Relaxed structures from a DFT study of the aqueous cleavage of the In-O bond of In(OH)2(H2O)-OIn(OH)2(H2O) (a cluster model of In2O3) by NH3; 3 further explicit waters

They can include metastable forms and fragments. Learned potentials proposed many of the starting structures.

An intermediate (17 H, 2 In, 1 N and 10 O atoms, singlet), relaxed in B3LYP-D4 in a continuum of water:
30
pbc="F F F"
O 2.537 3.294 2.144
In 1.03 1.915 1.622
O 0.212 2.808 -0.099
O 2.156 0.177 1.243
O -0.73 0.277 0.981
In -0.838 -0.852 -1.116
O -2.852 -0.294 -1.255
O -0.311 1.17 -1.948
O -1.066 -2.691 -0.075
N -0.533 -1.696 -3.206
O 1.392 -0.957 -0.875
O -0.129 1.947 3.343
O -0.633 -1.921 2.383
H 3.171 3.365 1.414
H 0.766 3.55 -0.385
H -1.585 0.723 1.101
H 0.263 -1.261 -3.681
H -3.406 -1.049 -1.01
H -1.059 1.541 -2.441
H -0.411 -3.332 -0.39
H -0.72 -0.476 1.657
H -0.361 -2.705 -3.189
H -1.405 -2.115 2.935
H -1.357 -1.542 -3.794
H 1.685 -1.88 -0.82
H 3.1 0.397 1.227
H 0.247 2.596 3.957
H 1.738 -0.497 -0.005
H -0.814 -2.36 1.489
H -0.085 1.867 -1.208

The reactants' complex (17 H, 2 In, 1 N and 10 O atoms, singlet), relaxed in B3LYP-D4 in a continuum of water:
30
pbc="F F F"
O -1.114 1.238 3.815
In -0.978 0.674 1.822
O 0.497 2.421 1.623
O -2.149 -1.118 1.83
O 0.641 -0.453 0.99
In 1.398 -0.071 -1.049
O 0.529 -1.966 -1.496
O 2.387 0.257 -2.887
O 3.338 -1.182 -0.232
N -2.077 -1.875 -0.785
O 2.13 1.751 -0.198
O -1.979 1.656 0.245
O -0.522 0.987 -1.76
H -1.652 0.584 4.284
H 1.189 2.199 0.88
H 2.228 2.428 -0.884
H -1.051 -1.928 -1.09
H 0.642 -2.161 -2.438
H 2.203 -0.483 -3.484
H 3.32 -1.254 0.737
H 0.429 -1.396 1.061
H -2.149 -1.598 0.243
H -2.561 -1.176 -1.355
H -2.529 -2.782 -0.931
H 1.006 2.556 2.437
H -3.038 -0.945 2.175
H 4.15 -0.687 -0.431
H -2.85 1.251 0.121
H -0.31 1.791 -2.258
H -1.13 1.284 -0.987
